Simulation summary

Cd diffusion along the Σ5 (310)[001] symmetric tilt grain boundary in fcc Cu by DFT-PBEsol (remark: the same calculation in r2SCAN missed its lab check; may depend on the cell's width) => migration barrier of the pair of substitutional Cd and a vacancy on Cu sites (along [001]) 1.41 eV, migration barrier of the Cd interstitial or interstitialcy (along [001]) 1.45 eV